DFT results

At the PBE+D3(BJ) level, ScVAs2Br2 (Pm) shows a length of lattice vector a of 6.098 Å, a unit-cell parameter b of 3.552 Å, a lattice parameter c of 6.312 Å, a crystallographic density Dx of 4.926 g/cc, a ⟨dNN⟩ of 2.506 Å and a lattice angle β of the conventional cell of 90.58 °.
According to PBEsol, the (10-10) surface of Zr2AlN (P63/mmc) (5.6 Å film) has a surface energy γ of 2.17 J m-2.
According to RPBE, rhombohedral Mg2Al3InS8 (No. 166) has a V/N of 20.8 Å3/atom.
According to r²SCAN, marcasite iron ditelluride (0 0 1) (film thickness 5.8 Å) (remark: doubtful) has a vacuum work function of 4.81 eV.
At the PBEsol level, RhCo3 (P-6m2) shows a V/N of 11.4 Å3/atom.
According to PBEsol, a P-for-Si substitution (next to 4 C) in monoclinic GeSi3C3Sn (No. 8) (dopant: P, 8.33%) has a length of lattice vector a of 12.69 Å, a unit-cell parameter b of 3.396 Å, a lattice parameter c of 5.963 Å, an avg. dopant–NN distance (4 neighbors) of 2.256 Å and a change in cell volume per atom of 1.459 %.
At the BLYP level, monoclinic MoSSe (No. 12) shows a computed minimum direct band gap of 1.413 eV.
At the PBE+D3(BJ) level, a neutral V vacancy in VSe2 (P-3m1) (under +1.5% of biaxial strain in the (0001) plane, 24-atom cell, V-rich) shows a formation enthalpy of 3.43 eV.
According to AM05, cubic Mo4GaS8 (No. 216) has a maximum site-projected spin moment of 0.009 Bohr magnetons.
According to AM05, a (10-10) film of K2RhF6 (about 10 Å thick, with Rb for the outermost K) has a net magnetic moment μ of 0.11 μ_B/atom.
According to PET-OMat-S (machine-learned potential), Al3BAs4 (P-43m) has a polycrystalline transverse sound velocity of 3.557 km/s and a ΘD (elastic) of 425.7 K.
At the revPBE+D3(BJ) level, rhombohedral CdMgSSe (11-20) (No. 160) (film thickness 8.4 Å) shows an IP of 6.08 eV.
According to PET-OMAD-S (machine-learned potential), rhombohedral Sn3Si4 (No. 160) has an incompressibility of 58 GPa.
At the PBE0@PBE level, GeSi5 (P3m1) shows a computed bandgap of 1.74 eV.
According to LDA, a neutral S vacancy (site 1 of 3) in NbWS3Se (P3m1) (24-atom cell) (remark: doubtful) has a density of electronic states g(E) within roughly 0.4 eV on either side of the Fermi level of 0.432 states/eV per atom.
At the HSE06 level, the (0001) surface of hexagonal Na3Bi (P63/mmc) (4.8 Å film) shows an IP of 2.97 eV.
According to LAK, a neutral Cd-on-Li antisite (site 2 of 4) in rhombohedral Li4PdCdIn2 (No. 160) (32-atom supercell) has a density of electronic states g(E) within roughly 0.4 eV on either side of the Fermi level of 0.310 states/eV per atom.
At the PBE level, elemental silicon (1 1 1) (9.5 Å thick hydrogen-passivated film) shows an IP of 4.84 eV.
At the HSE06 level, tetragonal PbSn4Se5 (1 0 0) (No. 139) (film thickness 8.6 Å) shows an IP of 4.92 eV.
At the r²SCAN level, the (010) surface of InGaAl2Sb4 (Cm) (8.8 Å film) shows a ⟨dNN⟩ of 2.677 Å, a height difference between the highest and lowest nuclei in the film of 7.475 Å and a minimum nearest-neighbour distance of 2.632 Å.
At the HSE06@PBE level, a 2D sheet of rhombohedral SnZnTe2 (No. 160) (2-layer-thick film) (remark: doubtful) shows an electron affinity χ of 4.99 eV.
At the PBE+D3(BJ) level, cubic cupric telluride (1 1 0) (No. 225) (film thickness 3.8 Å) shows a surface energy γ of 0.84 J m-2.
At the vdW-DF-cx level, Pb substituting for Al in MoAlB (C2/c) (1 in 10) shows a density of electronic states g(E) within roughly 0.4 eV on either side of the Fermi level of 0.259 states/eV per atom.
At the r²SCAN level, Al substituting for Si (site 1 of 5) in GeSi5N8 (Pm) (20% Al) shows a total magnetization of the cell of 0.946 Bohr magnetons and a maximum site-projected spin moment of 0.215 Bohr magnetons.
At the r²SCAN level, a neutral P-on-As antisite (site 1 of 3) in monoclinic Ga6NP2As3 (No. 8) (36-atom supercell) shows an avg. 1NN radial relaxation around the defect (+ outward, − inward) of -0.059 Å and a maximum atomic displacement in the host lattice of 0.061 Å.
At the PBEsol level, trigonal Ba3ZrTi2O9 (No. 164) shows a V/N of 13.2 Å3/atom.
According to PBE, a neutral vacant Cd site in trigonal CdZnO2 (No. 156) (36-atom supercell) has an avg. 1NN radial relaxation around the defect (+ outward, − inward) of 0.052 Å and a maximum atomic displacement in the host lattice of 0.161 Å.
According to rev-vdW-DF2, tetragonal Nb4N5 (0 0 1) (No. 87) (film thickness 4.3 Å) has a vacuum work function of 3.54 eV.
At the vdW-DF-cx level, a sheet of ZrNCl (R-3m) (2 layers) shows an electron affinity χ of 4.81 eV.
At the PBEsol level, monoclinic InSn (0 1 0) (No. 12) (film thickness 9.9 Å) shows a ⟨dNN⟩ of 3.139 Å, a height difference between the highest and lowest nuclei in the film of 7.845 Å and a minimum nearest-neighbour distance of 3.090 Å.
At the PBE0@PBE level, indium monophosphide (1 1 0) (film thickness 18.7 Å) shows an IP of 5.91 eV. Measurements on it find an ionisation energy of 5.69 eV ((110) face, photothreshold).
According to PW91, Cd5SeTe4 (Cm) has a CBM effective mass of 0.06 m₀.